Simulation summary

[SevenNet-l3i5 (machine-learned potential)] MgInAlO4 (R3m), +2.4% uniaxial strain along [0001]: total energy per atom referenced to zero strain = 3.738 meV atom⁻¹, applied uniaxial stress (σ > 0 for tension) = 4.366 GPa